First-principles data

Calculations on V2CoRh (No. 123) with DFT (r2SCAN) yield a net magnetic moment μ of 0.0 μB per atom.

Calculations on NiPtSn (P21/m) with DFT (r2SCAN) yield a net magnetic moment μ of 0.0 μB per atom.

With DFT (r2SCAN), we obtain for Ni12SnGe3 (P4/mmm) a net magnetic moment μ of 0.0 μB per atom.

With DFT (r2SCAN), we obtain for La8RhGe5 (No. 82) a net magnetic moment μ of 0.0 μB per atom.

Calculations on CaMnI4 (C2/m) with r2SCAN+U+rVV10 yield a net magnetic moment μ of 0.0 μB per atom.

With DFT (r2SCAN), we obtain for U2Ir2In (No. 127) a net magnetic moment μ of 0.0 μB per atom.

With r2SCAN+rVV10, we obtain for LiCe2I6 (No. 2) a net magnetic moment μ of 0.3 μB per atom.

With DFT (r2SCAN), we obtain for WCrFeAl (No. 216) a net magnetic moment μ of 0.3 μB per atom.

Calculations on CsMnNpS3 (No. 11) with r2SCAN+rVV10 yield a net magnetic moment μ of 0.0 μB per atom.

With DFT (r2SCAN), we obtain for ordered Hf0.2Zr0.8Fe (No. 123) a net magnetic moment μ of 0.0 μB per atom.

Calculations on V2MnFe (No. 123) with DFT (r2SCAN) yield a net magnetic moment μ of 0.2 μB per atom.

With DFT (r2SCAN), we obtain for Sr8In2Si (No. 71) a net magnetic moment μ of 0.2 μB per atom.

Calculations on Ba3Am2O7 (No. 139) with DFT (r2SCAN) yield a net magnetic moment μ of 0.0 μB per atom.

With r2SCAN+U, we obtain for Pb2V3O9 (No. 9) a net magnetic moment μ of 0.0 μB per atom.

With DFT (r2SCAN), we obtain for Mn2FeGeC (C2/m) a net magnetic moment μ of 0.0 μB per atom.

With r2SCAN+U+rVV10, we obtain for KSrTiBr6 (No. 9) a net magnetic moment μ of 0.1 μB per atom.

With DFT (r2SCAN), we obtain for YCo6Ga6 (No. 71) a net magnetic moment μ of 0.0 μB per atom.

Calculations on ReFeP (No. 62) with DFT (r2SCAN) yield a net magnetic moment μ of 0.0 μB per atom.

Calculations on Y10PtIn3 (P63/mmc) with DFT (r2SCAN) yield a net magnetic moment μ of 0.2 μB per atom.

Calculations on C17H11MnN5S2 (C2/c) with r2SCAN+rVV10 yield a net magnetic moment μ of 0.1 μB per atom.

With r2SCAN+rVV10, we obtain for TiNb2Se2S4 (No. 160) a net magnetic moment μ of 0.2 μB per atom.

Calculations on VFe2Pd8 (No. 12) with DFT (r2SCAN) yield a net magnetic moment μ of 0.5 μB per atom.

Calculations on RbCu2SnCl8 (No. 2) with r2SCAN+rVV10 yield a net magnetic moment μ of 0.0 μB per atom.

With r2SCAN+U, we obtain for Ac4Al3VO12 (Im-3m) a net magnetic moment μ of 0.1 μB per atom.